Calculated properties

- zinc-blende aluminium arsenide, -2.4% (110) biaxial strain, out-of-plane dimension fixed: GW (G0W0@PBE) theoretical min. direct gap 3.030 eV; vs experiment: unstrained AlAs (zincblende, F-43m): smallest direct gap = 2.95 eV (300 K)